Simulation summary

Q: What does RPBE give for Ti diffusion along the (10-13)[1-210] symmetric tilt grain boundary in hcp Ru (remark: the same calculation in r2SCAN missed its lab check)?
A: The migration energy of the Ti–vacancy pair on Ru sites along [1-210] is 1.26 eV and the migration energy of the Ti–vacancy pair on Ru sites along [30-3-2] is 2.76 eV.

Task: estimate the RPBE+D4 result for Ti diffusion along the coincidence interface of Ru(0001) with two sheets of graphene (matched at 13:16 surface cells, rotated by 13.9°, graphene strained by -1% and -1%) (remark: the same calculation in r2SCAN missed its lab check; an idealized interface; its electronic state is unsure; its dispersion energy is unsure).
Answer: migration energy of the Ti–vacancy pair on Ru sites along [2-1-10] 1.78 eV and migration energy of the Ti–vacancy pair on Ru sites along [01-10] 1.78 eV